amorphous InGaZnO4 (cooled at 270 K/ps), In atom (bonded to 6 O; 2.52 Å from the defect) at interstitial H (charge -1; as a hydroxyl; nearest metals Ga at 2.4 Å, In at 2.5 Å, Zn at 2.5 Å, In at 2.8 Å and In at 2.8 Å) / HSE06 on r²SCAN geometries (remark: such values missed their lab check, which had only other elements; a learned potential made the glass; metals trap two of the electrons, and in HSE06 such forms are almost never as stable as charge +1; includes a lasting rearrangement of the glass) / ¹¹⁵In quadrupole coupling C_Q (eQV_zz/h) -142 MHz
the reaction CH2CHC(O)CHCHC* + O* → CH2CHC(O)CHCC* + OH* on Rh(211) / r²SCAN+rVV10//rev-vdW-DF2 (remark: the same calculation in rev-vdW-DF2 missed its lab check; the slab's lower magnetic state isn't used) / activation barrier from reactants adsorbed at infinite separation 1.27 eV
the reaction CH3O* → HCHO* + H* on Si-terminated MnP-type RhSi(011) (axes b < a < c) / RPBE//rev-vdW-DF2 (remark: not checked against measurements) / reaction energy with each species adsorbed separately 0.81 eV
charge-compensated Al-doped HfO2, space group Pbcn (No. 60), 6.25% cation-site doping, 1.56% of O sites vacant, Hf30Al2O63 SQS supercell, one configuration, matched to the polar phase's (111) plane at +3% biaxial strain, own lowest-energy orientation / r²SCAN (remark: not checked against measurements) / minimum pseudocubic lattice parameter 4.992 Å / second-longest pseudocubic lattice parameter 5.190 Å / maximum pseudocubic lattice parameter 5.578 Å
cesium–tantalum neutral-atom pair in isolation, lowest-energy state found, zero impact parameter, as a function of c.m. collision energy / scalar-relativistic MP2 (remark: not checked against measurements; lacks spin-orbit coupling, which matters here) / distance of closest approach at 30 eV 1.591 Å / distance of closest approach at 100 eV 1.286 Å
Ag (Fm-3m, no. 225), P on a lattice site / r²SCAN / Ω_rel (supercell size: 216 sites) -1.1 Å3 / shortest defect–Ag distance 2.89 Å / Bader charge of the P defect atom -0.48 e
5-fold site of α-AlF3(01-12), reaction Al(HCOO)* + 2 F* → Al vacancy + AlF2(HCOO)(g) at a top Al atom (originally bonded to 5 F), in-plane supercell area: 1.92 nm2 / RPBE//r²SCAN+rVV10 (remark: not checked against measurements) / E_des of the etch product 3.55 eV
HfI4 adsorbed on bare TiN(100), coverage 0.86 per nm², intact / vdW-DF2 / shortest Hf-N bond length between adsorbate and surface 2.07 Å
gaseous WCl5(OiPr)⁺, doublet, cation of: pentachloro(isopropoxo)tungsten / ωB97X-D3(BJ) (remark: the ion is at best metastable) / maximum Hirshfeld spin population ρs(Cl) 0.54 / Hirshfeld spin population summed over the atoms of the isopropoxido ligand 0.00
fluorine–chlorine neutral-atom pair in isolation, lowest state identified, spin-unrestricted SCF / scalar-relativistic r²SCAN / net number of unpaired electrons at 0.35 Å 2 / net number of unpaired electrons at 0.5 Å 0.00 / net number of unpaired electrons at 0.6 Å 0.00 / net number of unpaired electrons at 0.7 Å 0.00 / net number of unpaired electrons at 0.8 Å 0.00 / net number of unpaired electrons at 0.9 Å 0.00
gas-phase reaction GeH3(SiH3) → GeH2 + SiH4 / transition-state theory on r²SCAN-D4//PBE0-D3(BJ) (remark: not checked against measurements; the saddle lies below the separated products) / log10 k∞ (s⁻¹) at 200 °C -3.2 / log10 k∞ (s⁻¹) at 300 °C 0.2 / log10 k∞ (s⁻¹) at 400 °C 2.5
amorphous phase of In-Ga-Zn-O with 3:1:1 cation stoichiometry, 98 O atoms, quenched, defect-free, sample ID 4 / r²SCAN (remark: not checked against measurements; a learned potential made the glass) / mean initial-state ΔEB(O 1s) for the 18 sites with 2 In + 1 Ga coordination (zero at the mean of all O sites) -0.06 eV / mean initial-state ΔEB(O 1s) for the 4 sites with 2 In + 2 Ga coordination (zero at the mean of all O sites) 0.30 eV / average initial-state O 1s binding energy shift of the 3 atoms coordinated by 2 In, 1 Ga and 1 Zn relative to the overall O average 0.24 eV / mean initial-state ΔEB(O 1s) for the 6 sites with 2 In + 1 Zn coordination (zero at the mean of all O sites) -0.45 eV / mean initial-state ΔEB(O 1s) for the 8 sites with 2 In + 2 Zn coordination (zero at the mean of all O sites) -0.04 eV / initial-state O 1s core-level shift (CLS) from the mean binding energy of all O sites, averaged over the 9 with 3 In nearest neighbours -0.32 eV